CHC(O)CO* → CHC(C)O* + O* on Ir(100) / harmonic transition-state theory on optB88-vdW//rev-vdW-DF2 (remark: the same calculation in rev-vdW-DF2 missed its lab check on barriers) / log10 of the forward rate constant in s⁻¹ at 200 °C 4.3 / log10 of the forward rate constant in s⁻¹ at 300 °C 5.7 / log10 of the forward rate constant in s⁻¹ at 400 °C 6.8 / 300 °C reverse rate constant per site at unit coverages, log10(k/s⁻¹) 5.3
aqueous-phase scission of the aluminum–antimony bond in AlCl2(H2O)-SbH2 (a molecular model for AlSb) by HF, 3 further explicit waters, etchant at 1 mol/L, a path on which the metal first binds the new group / PBE0-D3(BJ)/SMD//B3LYP-D4 (remark: this method missed its lab check; the change with temperature is unreliable; the metal has fewer neighbors than in many solids, so may react far more easily than its film; the metal may hold too few waters; ωB97M-V's barriers on metals are below measured ones) / lg(k/s⁻¹) per bond from Eyring theory at 80 °C and c(etchant) = 1 mol/L 4.8
second intermediate in the aqueous cleavage of the Ge-Si bond of Ge(OH)2-Si on an edge of a ten-atom cage cut from silicon and capped with H, as on a (100) face, with Si elsewhere (a cluster model of SiGe) by F⁻, 3 further explicit waters, etchant at 1 mol/L, associative path; at this point: with the bond broken and a new group on the center / ωB97M-V/SMD//B3LYP-D4 / IAO charge on the central Ge atom 1.37 e / IAO partial charge of the leaving silicon atom -0.42 e / new-bond Ge–F Wiberg index 0.60
w-AlN, Sc_Al-N_i, charge 0, spin 1/2, about Cs symmetry, nucleus: N with 4 Al at 1.87 to 1.91 Å, 3.01 Å from the atom with the most spin, mean of 2 alike / r2SCAN on HSE06 geometries / C_Q(¹⁴N) 0.26 MHz / site spin magnetisation (Voronoi-cell integration) 0.013 electrons
gaseous Rh(NMe2)2, name: bis(dimethylamido)rhodium / CCSD(T)//ωB97X-D3(BJ) (remark: not checked against measurements; a ground state's spin is unsure) / adiabatic ionisation energy 6.87 eV / anion vertical detachment energy 1.14 eV
HfZrO4 (Pc), C on O's site next to Sr on Hf's site, an ordered alloy, in its lowest form at each charge / r2SCAN (remark: not checked against measurements) / Ω_rel at q = 0 18.4 Å^3 / dE_f/dε for biaxial strain in the (001) plane, tension positive, q = 0 -378 meV/% / ∂E_form/∂ε for [100] uniaxial loading with free lateral relaxation, tensile strain positive, charge 0 -31 meV/%
bare (111)-oriented platinum surface, ordered monolayer of the alkyne C14H26 (R-C≡CH → RCC* + ½ H2, R = dodecyl), 3.75 molecules per nm², 1 per cell / optB88-vdW on rev-vdW-DF2 geometries (remark: not checked against measurements) / average reaction energy per adsorbate (uncoated surface and gas as reference, negative = favourable) -2.44 eV
interstitial O2 molecule in amorphous In-Ga-Zn oxide (In:Ga:Zn = 1:4:1), at a site beside a void where it rests at charge 0 as a triplet O2 molecule, with O bonded to no metal, and O bonded to In at 2.50 Å, Fermi level at the conduction band minimum, against O2 gas / HSE06 (remark: a learned potential made the glass; not checked against measurements, and a related check on crystals missed; without dispersion; one site in one model) / formation energy of the defect in the 0 charge state 1.47 eV / formation energy of the defect in the -1 charge state 0.46 eV / formation energy of the defect in the -2 charge state -0.34 eV
H atom transfer from adsorbed CH4 to the Al-terminated Ni2Al3(10-11) surface, leaving CH3* / harmonic transition-state theory on rev-vdW-DF2 (remark: this method missed its lab check on barriers) / log10 of the forward rate constant in s⁻¹ at 200 °C 0.0 / log10 of the forward rate constant in s⁻¹ at 300 °C 1.7 / log10 of the forward rate constant in s⁻¹ at 400 °C 2.9 / 300 °C reverse rate constant per site at unit coverages, log10(k/s⁻¹) -1.0 / log10 of the reactive sticking coefficient at 300 °C -9.5
bare wurtzite ZnO(10-10), ordered monolayer of the thiol C11H24S (R-SH → RS* + H*, R = undecyl, H* on a surface anion), 4.47 molecules per nm², 3 per cell / r2SCAN+rVV10 on rev-vdW-DF2 geometries (remark: this kind of calculation missed its lab check; such changes were mostly too negative) / coating-induced work function change Δφ from the vacuum level shift under flat-band conditions -0.76 eV
ZnO (wurtzite), Al content 12.5% of cation sites, compensating cation vacancies 6.25% of cation sites, stress-free, one quasi-random Zn39Al6O48 cell, lowest unconstrained path found for polarization reversal in 48 formula units / HSE06 on r2SCAN+rVV10 geometries / calculated energy band gap (at the transition state) 2.87 eV
tetragonal HfSiO4 (#141), Ta_i defect / HSE06 (remark: a lower state may be missing; this method missed its lab check on levels) / ZPL for capture of a valence-band hole (initial charge state +2) 3.82 eV / relaxation energy E_rel (hole capture, initial charge +2) 1.06 eV / avg. phonon energy (h⁺ capture at q = +2) 71 meV / classical barrier for nonradiative hole capture in charge state +2 1.79 eV / free-to-bound emission peak (radiative hole capture, initial q = +2) 2.76 eV / emission linewidth at 300 K for hole capture by the +2 charge state 0.69 eV
tetragonal MoSi2 (#139), (001) cleavage with Mn replacing Mo atoms at the fracture plane, C11b structure, 2.44 Mn per nm² or 1 per 4 primitive cells of the plane, neutral cell, cut between atomic planes 1.33 Å apart, with Si outermost on both sides / PBEsol on rescaled r2SCAN geometries (remark: not checked against measurements; may be of another magnetic state) / change in relaxed work of separation per Mn atom (bulk-to-surface segregation energy, negative if embrittling) -0.52 eV / relative shift of the relaxed separation work from the pure-crystal value -3.9 % / ideal work of separation to form two relaxed surfaces 5.07 J/m²
orthorhombic PdSi (#62), MnP-type structure, axes b < a < c, in tension along [001], other stresses relaxed / RPBE (remark: the same calculation in r2SCAN missed its lab check) / theoretical tensile strength, taken at the first true-stress peak 9.76 GPa
GeSe2 with an amorphous structure, one H2 molecule, at one cell's bottleneck, in a ring of 11 Ge and 11 Se atoms, centred 2.54 Å from the nearest atom of the undisturbed glass, closest contact H to Se 2.60 Å, at the transition state / r2SCAN+rVV10 (remark: a learned potential made the glass) / ω_harm of the guest (highest mode, fixed host) 4320 cm-1 / 2nd highest harmonic eigenfrequency of the guest with the glass immobilised 590 cm-1 / rigid-host harmonic frequency ω of guest mode 3 (in descending order of frequency) 350 cm-1 / harmonic wavenumber ν̃ of the 4th highest guest mode in a rigid glass matrix 330 cm-1 / harmonic wavenumber ν̃ of the 5th highest guest mode in a rigid glass matrix 230 cm-1
layered hexagonal (held flat) Al0.75Sc0.25N with Ca on 4.17% of the cation sites and Si on 4.17% of the cation sites, stress-free, one quasi-random Al32Sc12Si2Ca2N48 cell / r2SCAN (remark: not checked against measurements) / lattice parameter a 3.424 Å / unit-cell dimension along the c axis 4.273 Å
F-43m phase of GaSb with Ge-for-Sb substitution at 6.25% of the Sb positions (doping level 1.1×10²¹ cm⁻³), periodic array of neutral dopants, at the undoped r2SCAN+rVV10 lattice, no spin-orbit coupling / HSE06 on r2SCAN geometries (remark: not checked against measurements) / shift of the valence band maximum on doping, referenced to the host atomic cores 0.119 eV / fraction of spectral weight preserved at the valence band edge 99 % / Ge-projected weight of the valence-band edge 4.0 % / ΔE_C on doping (host-core aligned) 0.026 eV / CBM spectral weight 99 % / CBM weight on Ge 3.3 %
cubic HfC (#225), Y_Hf defect / r2SCAN / Bader charge on Y 1.76 e / local magnetic moment on Y 0 μB / V_rel 6.0 Å^3 / shortest Y-C interatomic distance 2.40 Å
SiH3N(CH3)2* → N(CH3)2* + SiH3* on C54-TiSi2(111) (Si-terminated) with 8.8 Si/nm² preadsorbed, 1.36 nm² cell / RPBE//rev-vdW-DF2 (remark: it binds differently on the clean surface; the clean surface's value is doubtful) / change in transition-state energy from the clean surface, with both energies relative to the gas 0.51 eV
gas-phase dissociative ionization e⁻ + GaMe2(SiMe3) → GaMe(SiMe3) + CH3⁺ + 2 e⁻ / CCSD(T)//ωB97X-D3(BJ) (remark: not checked against measurements) / thermochemical reaction threshold ΔE(0 K) 12.95 eV
amorphous In-Ga-Zn-O (In:Ga:Zn = 2:3:1), O atom (bonded to 3 In and 1 Zn; 3.34 Å from the defect) at an O vacancy with one H 2.6 Å away (charge -1; as H on metal; the missing O was bonded to 3 In; the metals nearest to the vacant site are In at 1.5 Å, In at 2.0 Å, In at 2.3 Å, Ga at 3.1 Å and Zn at 3.2 Å) / r2SCAN (remark: such values missed their lab check; a learned potential made the glass; metals trap two of the electrons, and in HSE06 such forms are almost never as stable as charge +1) / NQCC C_Q for ¹⁷O -2.29 MHz / EFG asymmetry parameter η 0.42
β-phase Si3N4 (0001) surface with areal densities of 6.0 NH2/nm² and 6.0 NH/nm², band of the antisymmetric Si-N stretch of NH bonded to two Si (2 modes per cell) at the reacting site before the step N-H* + MoF6 → N-MoF5* + HF, 1.5 nm² cell / rev-vdW-DF2 (remark: not checked against measurements; other bonds also changed, which the equation doesn't show; less sure, as it couples to atoms that were held) / surface-normal component of the infrared intensity per cell 6.4 km/mol
baddeleyite (ZrO2), C_O-Nb_Zr, charge +3, on the O site with 3 Zr at 2.05 to 2.16 Å / r2SCAN (remark: such values missed their lab check) / initial-state O 1s core-level shift (CLS, binding-energy scale) from pristine bulk for one atom in the shell 3.3 Å from the defect center, higher in value of the shell's 2 site classes 0.87 eV / initial-state O 1s BE shift vs. pristine bulk (one atom at 3.4 Å from the defect center, lower-valued of 2 distinct environments there) 0.48 eV / initial-state O 1s core-level shift (CLS, binding-energy scale) from pristine bulk for one atom in the shell 3.4 Å from the defect center, higher in value of the shell's 2 site classes 0.59 eV / O 1s binding energy shift relative to defect-free bulk in the initial-state approximation (single atom 3.5 Å from the defect centre) 0.50 eV
tetragonal NbAs (#109), self-supporting film (orientation (001), thickness 2.95 nm), 20 atomic layers, unlike faces with the top one Nb-terminated, with 8.3 F atoms/nm² adsorbed in an ordered layer on the top face, 300 K, current along the more conductive in-plane <100> axis / RPBE on rescaled r2SCAN geometries (remark: not checked against measurements) / ballistic conductance per unit width G/W 8.76 G₀/nm / ballistic electrical conductance divided by cross-section area 0.229 ×10¹⁵ S/m² / ballistic conductance per unit area normalised by its bulk value 4.28 / fraction of bulk conductivity at the same constant scattering time 3.41 / ballistic conductance relative to the clean film along the same crystal direction 1.22
monoclinic HfO2, Lu_Hf-Li_i, charge +1, spin 1/2, about C1 symmetry, nucleus: O with 1 Li at 1.80 Å, 2 Hf at 2.05 to 2.16 Å and 1 Lu at 2.21 Å, 2.82 Å from the atom with the most spin / PBEsol on HSE06 geometries (remark: the sign means little, as η is near 1) / eQV_zz/h at the ¹⁷O nucleus 0.70 MHz
1L-ZrOI2 in the NbOI2-type phase, in a form with no polar shift, on the polar form's lattice / LDA (remark: not checked against measurements; it has no polar well) / energy difference ΔE (this structure minus the polar one) 0.0 meV per 8-atom cell
a-InGaZnO4 model prepared by cooling at 270 K/ps, O atom (bonded to 3 In; 3.74 Å from the defect) at an O vacancy with one H 3.6 Å away (charge -1; as H on metal; the missing O was bonded to 2 In and 1 Ga; the metals nearest to the vacant site are Zn at 1.5 Å, In at 1.9 Å, Zn at 2.1 Å, Zn at 2.6 Å and Ga at 3.0 Å) / HSE06 on r2SCAN geometries (remark: such values missed their lab check; a learned potential made the glass; metals trap two of the electrons, and in HSE06 such forms are almost never as stable as charge +1; includes a lasting rearrangement of the glass) / NQCC C_Q for ¹⁷O 5.20 MHz
Si(100)(2×1) with 0.5 ML OH and 0.5 ML H paired on each dimer, with OH confined to one side of the row, O atom (in a molecule with no bond to the surface; bonded to H and S; donating an H bond to O) of intact adsorbed MeSO3H, coverage 0.85 per nm² / r2SCAN ΔSCF on r2SCAN+rVV10 geometries (remark: not checked against measurements; the surface is metastable, as it has a lower form; at best metastable, as a reacted form is lower) / core-level O 1s binding-energy shift (relative to O bonded to H and S in gaseous MeSO3H) -2.12 eV / initial-state part of the O 1s shift (relative to O bonded to H and S in gaseous MeSO3H) -0.50 eV / final-state (screening) part of the O 1s shift (relative to O bonded to H and S in gaseous MeSO3H) -1.62 eV
amorphous In-Zn oxide (In:Zn = 1:1), O atom (bonded to 2 In and 1 Zn; 2.92 Å from the defect) at an O vacancy holding one H (charge +1; as H on metal; the missing O was bonded to 2 In and 2 Zn; nearest metals Zn at 1.9 Å, In at 2.1 Å, In at 2.2 Å, Zn at 2.3 Å and Zn at 3.0 Å) / r2SCAN (remark: such values missed their lab check; a learned potential made the glass) / NQCC C_Q for ¹⁷O 4.06 MHz / EFG asymmetry parameter η 0.14
p(2×2) asymmetric-dimer phase of clean Si0.5Ge0.5(100), Cl atom (in BCl2; bonded to B; one of 2 alike) of reacted BCl3 (split into BCl2 (on Ge) and Cl (on Si)), coverage 0.82 per nm² / r2SCAN on r2SCAN+rVV10 geometries (remark: one random arrangement of the alloy; other products may be lower) / initial-state Bader charge of Cl (no core hole) -0.70 e / Bader charge of Cl with the core hole (hole charge included) 0.01 e / increase in the adsorbate's Bader electron population with the core hole (an overestimate of the charge transfer) 0.43
overall reaction WOF4(g) + 3H2(g) = W(s) + H2O(g) + 4HF(g) / ωB97M-V with measured sublimation enthalpies (remark: this method missed its lab check) / ΔH_r at 298 K 1.20 eV
polar orthorhombic Hf0.5Zr0.5O2 (space group 29) with cation-site Tm at 12.5% and compensating O vacancies on 3.12% of the O sublattice, stress-free, one quasi-random Hf14Zr14Tm4O62 cell, uniform polarization reversal with the polar and spacer layers swapping roles / HSE06 on r2SCAN+rVV10 geometries (remark: not checked against measurements) / polarization switching barrier 38.0 meV per formula unit